First-principles data

GGA-PBEsol run on Sn4Si3Ge5 (space group P3m1), neutral Ge vacancy (next to 3 Si and 1 Sn), 36-atom cell, from the pure elements finished: energy of formation = 1.51 eV
HSE run on SrIrSi(001) (space group P2_13), 12.9 Å film (remark: doubtful: it includes the strain energy of another functional's geometry) finished: surface energy γ = 0.94 J m-2